When the reaction Si-N + CH3OH → Si-OCH3 + H-N of one molecule with one Si-N bond in amorphous SiOCN (hydrogen content 11 at.%, cell composition Si40O40N18C10H14) (at one 1.72 Å bond picked as typical, with the attacked Si bonded to 2 O and 2 N, and the leaving N to 3 Si at angles of 122° and 127° to the bond) is calculated with r2SCAN+rVV10 (remark: this method missed its lab check on reaction energies; the glass is a bond-switching model; other bonds change too; the attacked bond doesn't fully break), the free energy of reaction (each gas at 1 bar, 25 °C) is 1.67 eV, the free energy of reaction (each gas at 1 bar, 400 °C) is 2.44 eV and the free energy of reaction (each gas at 1 bar, 900 °C) is 3.43 eV. When the reaction Hf-O + CH3OH → Hf-OCH3 + H-O of one molecule with one Hf-O bond in amorphous HfSiO4 (at one 2 Å bond picked for a low transition state, with the attacked Hf bonded to 6 O, and the leaving O to 1 Si and 1 Hf at an angle of 164° to the bond) is calculated with r2SCAN+rVV10 (remark: this method missed its lab check on reaction energies; a learned potential made the glass; other bonds change too; the search is unsure in glasses with a metal), the free energy of reaction (each gas at 1 bar, 25 °C) is -0.45 eV, the free energy of reaction (each gas at 1 bar, 400 °C) is 0.28 eV and the free energy of reaction (each gas at 1 bar, 900 °C) is 1.21 eV. We ran r2SCAN+rVV10 on the reaction Ta-O + HCl → Ta-Cl + H-O of one molecule with one Ta-O bond in glassy Ta2O5 (at one 1.92 Å bond picked for a low product, with the attacked Ta bonded to 5 O, and the leaving O to 2 Ta at an angle of 132° to the bond) (remark: this method missed its lab check on reaction energies; a learned potential made the glass; other bonds change too; the search is unsure in glasses with a metal; the molecule splits at another bond first; the attacked bond doesn't fully break) and found that its free energy of reaction (each gas at 1 bar, 25 °C) is -0.50 eV, its free energy of reaction (each gas at 1 bar, 400 °C) is 0.11 eV and its free energy of reaction (each gas at 1 bar, 900 °C) is 0.90 eV. We ran r2SCAN+rVV10 on the reaction P=O + H2 → P(H)-OH of one molecule with one P=O bond in BPSG with an atomic ratio B:P:Si = 3:2:14 (modeled as Si28B6P4O75) (at one 1.45 Å bond picked for a low product, with the attacked P bonded to 4 O, and the double bond's O to 1 P) (remark: this method missed its lab check on reaction energies; the glass is a bond-switching model) and found that its free energy of reaction (each gas at 1 bar, 25 °C) is 0.92 eV, its free energy of reaction (each gas at 1 bar, 400 °C) is 1.42 eV and its free energy of reaction (each gas at 1 bar, 900 °C) is 2.10 eV. When the reaction In-O + HBr → In-Br + H-O of one molecule with one In-O bond in amorphous InGaZnO4 (at one 2.07 Å bond picked for a low product, with the attacked In bonded to 6 O, and the leaving O to 1 Ga and 2 In at angles of 98° and 159° to the bond) is calculated with r2SCAN+rVV10 (remark: this method missed its lab check on reaction energies; a learned potential made the glass; other bonds change too; the search is unsure in glasses with a metal; the molecule falls apart with no barrier), the free energy of reaction (each gas at 1 bar, 25 °C) is 0.28 eV, the free energy of reaction (each gas at 1 bar, 400 °C) is 0.90 eV and the free energy of reaction (each gas at 1 bar, 900 °C) is 1.71 eV. When the reaction Si-O + HCl → Si-Cl + H-O of one molecule with one Si-O bond in a-SiO_x with x = 1.5 (simulation cell: Si44O66) (at one 1.66 Å bond picked for a low transition state, with the attacked Si bonded to 2 O and 2 Si, and the leaving O to 2 Si at an angle of 145° to the bond) is calculated with r2SCAN+rVV10 (remark: this method missed its lab check on reaction energies; the glass is a bond-switching model), the free energy of reaction (each gas at 1 bar, 25 °C) is 0.45 eV, the free energy of reaction (each gas at 1 bar, 400 °C) is 1.00 eV and the free energy of reaction (each gas at 1 bar, 900 °C) is 1.69 eV. When the reaction Si-CH3 + H2S → Si-SH + CH4 of one molecule with one Si-CH3 bond in porous organosilicate glass (SiCOH) with two methyl groups to three Si (modelled as Si27C18O45H54) (at one 1.84 Å bond picked as typical, with the attacked Si bonded to O at 1.62, O at 1.62, O at 1.64 and C at 1.84 Å, and the leaving C to H at 1.09, H at 1.09, H at 1.10 and Si at 1.84 Å at angles of 111°, 111° and 111° to the bond) is calculated with r2SCAN+rVV10 (remark: this method missed its lab check on reaction energies; the glass is a bond-switching model), the free energy of reaction (each gas at 1 bar, with the by-product removed to the gas, 25 °C) is -0.52 eV, the free energy of reaction (each gas at 1 bar, with the by-product removed to the gas, 400 °C) is -0.45 eV and the free energy of reaction (each gas at 1 bar, with the by-product removed to the gas, 900 °C) is -0.35 eV. When the reaction Zr-O + H2 → Zr-H + H-O of one molecule with one Zr-O bond in glassy Zr2Al2O7 (at one 2.21 Å bond picked as typical, with the attacked Zr bonded to 7 O, and the leaving O to 2 Al and 1 Zr at angles of 97° and 139° to the bond) is calculated with r2SCAN+rVV10 (remark: this method missed its lab check on reaction energies; a learned potential made the glass; other bonds change too; the search is unsure in glasses with a metal; the attacked bond doesn't fully break), the free energy of reaction (each gas at 1 bar, 25 °C) is 2.59 eV, the free energy of reaction (each gas at 1 bar, 400 °C) is 3.11 eV and the free energy of reaction (each gas at 1 bar, 900 °C) is 3.80 eV.